{"compound": "R-3c LaAlO3(11-20) on P-4m2 AlInAs2(100) [zincblende (110)]", "method": "r²SCAN+rVV10 with HSE06 band edges", "VBM of the film relative to the substrate [eV]": -3.45, "CBM of the film relative to the substrate [eV]": 0.391}
{"compound": "ε-GaSe(0001) grown on MgAl₂Se₄(0001)", "method": "r²SCAN+rVV10 with HSE06 band edges", "VBM of the film relative to the substrate [eV]": -0.0679, "CBM of the film relative to the substrate [eV]": -0.246}
{"compound": "InSb(111)A grown on MgAl₂C₂(0001)", "method": "r²SCAN+rVV10 with HSE06 band edges", "VBM of the film relative to the substrate [eV]": 0.772, "CBM of the film relative to the substrate [eV]": -1.67}
{"compound": "WSe₂(0001) grown on Ca₃SiO(110)", "method": "r²SCAN+rVV10 with HSE06 band edges", "VBM of the film relative to the substrate [eV]": -1.09, "CBM of the film relative to the substrate [eV]": -0.224}
{"compound": "ZnTe(100) grown on HgF₂(100)", "method": "r²SCAN+rVV10 with HSE06 band edges", "VBM of the film relative to the substrate [eV]": 2.53, "CBM of the film relative to the substrate [eV]": 2.08}
{"compound": "cubic GaN(110) grown on LaP(100), fit 2", "method": "r²SCAN+rVV10 with HSE06 band edges", "VBM of the film relative to the substrate [eV]": -1.48, "CBM of the film relative to the substrate [eV]": 1.45}
{"compound": "K₂O(110) grown on orthorhombic CaSnO₃(100)", "method": "r²SCAN+rVV10 with HSE06 band edges", "VBM of the film relative to the substrate [eV]": 3.09, "CBM of the film relative to the substrate [eV]": 2.10}
{"compound": "Ag₂BaSnSe₄(001) grown on ZnSiN₂(010)", "method": "r²SCAN+rVV10 with HSE06 band edges", "VBM of the film relative to the substrate [eV]": 1.97, "CBM of the film relative to the substrate [eV]": -2.04}